When Cu<sub>3</sub>O in P-31m (external pressure of 6 GPa) is calculated with DFT (r2SCAN), the density of states N(E) averaged over approximately E<sub>F</sub> ± 0.2 eV is 0.203 states/eV per atom.

We ran hybrid DFT (HSE06) on IrCo<sub>2</sub>Al<sub>3</sub> in Cmmm and found that its density of states N(E) averaged over approximately E<sub>F</sub> ± 0.2 eV is 0.206 states/eV per atom.

We ran DFT (r2SCAN) on Si2GeAl in Cm and found that its density of states N(E) averaged over approximately E<sub>F</sub> ± 0.2 eV is 0.276 states/eV per atom, its mean Fermi velocity ⟨v<sub>F</sub>⟩ is 9.499 10⁵ m/s, its direction-averaged Drude plasma frequency is 7.051 eV and its direction-averaged ρλ is 11.48 10⁻¹⁶ Ω m².

When TiIr<sub>2</sub>Cu in P4/mmm is calculated with hybrid DFT (HSE06), the density of states N(E) averaged over approximately E<sub>F</sub> ± 0.2 eV is 0.645 states/eV per atom and the mean Fermi velocity ⟨v<sub>F</sub>⟩ is 3.708 10⁵ m/s.

When V<sub>2</sub>CuGa in Pmmm is calculated with hybrid DFT (HSE06), the density of states N(E) averaged over approximately E<sub>F</sub> ± 0.2 eV is 0.561 states/eV per atom and the mean Fermi velocity ⟨v<sub>F</sub>⟩ is 3.789 10⁵ m/s.

When B2 NiAl (+3% shear, axes [110] and [001]) is calculated with MS-PBEl, the density of states N(E) averaged over approximately E<sub>F</sub> ± 0.2 eV is 0.412 states/eV per atom, the mean Fermi velocity ⟨v<sub>F</sub>⟩ is 7.061 10⁵ m/s, the E<sub>strained</sub> − E<sub>unstrained</sub> is 4.666 meV/atom and the shearing stress (τ) is 4.167 GPa.

When TiNi<sub>2</sub>B<sub>2</sub> in I4/mmm is calculated with hybrid DFT (HSE06), the density of states N(E) averaged over approximately E<sub>F</sub> ± 0.2 eV is 0.391 states/eV per atom.

We ran WC on SrYPt<sub>2</sub> in Amm2 and found that its density of states N(E) averaged over approximately E<sub>F</sub> ± 0.2 eV is 0.461 states/eV per atom and its mean Fermi velocity ⟨v<sub>F</sub>⟩ is 5.001 10⁵ m/s.

We ran HISS on Hf<sub>2</sub>VCN<sub>2</sub> in Imm2 (remark: not the ground state; doubtful) and found that its density of states N(E) averaged over approximately E<sub>F</sub> ± 0.2 eV is 0.153 states/eV per atom.

We ran hybrid DFT (HSE06) on MgScGa in P6<sub>3</sub>/mmc and found that its density of states N(E) averaged over approximately E<sub>F</sub> ± 0.2 eV is 0.156 states/eV per atom.

When Ca2La4Ge2ON in I4/mmm is calculated with DFT (LDA), the density of states N(E) averaged over approximately E<sub>F</sub> ± 0.2 eV is 0.668 states/eV per atom.

We ran DFT (LDA) on TiPtPdZn in I-4m2 and found that its density of states N(E) averaged over approximately E<sub>F</sub> ± 0.2 eV is 0.702 states/eV per atom and its mean Fermi velocity ⟨v<sub>F</sub>⟩ is 1.660 10⁵ m/s.

When TiCoCuAl in Pmm2 is calculated with DFT (r2SCAN), the density of states N(E) averaged over approximately E<sub>F</sub> ± 0.2 eV is 0.691 states/eV per atom, the mean Fermi velocity ⟨v<sub>F</sub>⟩ is 3.386 10⁵ m/s, the direction-averaged Drude plasma frequency is 4.241 eV and the direction-averaged ρλ is 10.12 10⁻¹⁶ Ω m².

We ran DFT (r2SCAN) on Pd3In in Pm-3m and found that its density of states N(E) averaged over approximately E<sub>F</sub> ± 0.2 eV is 0.738 states/eV per atom, its direction-averaged Drude plasma frequency is 5.406 eV and its direction-averaged ρλ is 9.966 10⁻¹⁶ Ω m².

We ran DFT (r2SCAN) on Ni<sub>3</sub>SnN in Pm-3m (biaxial ε<sub>∥</sub> = +1.5%, (111) plane) and found that its density of states N(E) averaged over approximately E<sub>F</sub> ± 0.2 eV is 0.641 states/eV per atom, its E<sub>strained</sub> − E<sub>unstrained</sub> is 2.729 meV/atom and its average of the two in-plane principal stresses (tension taken as positive) is 2.621 GPa.

When Sc<sub>3</sub>Sb in Pm-3n is calculated with AM05, the density of states N(E) averaged over approximately E<sub>F</sub> ± 0.2 eV is 1.429 states/eV per atom.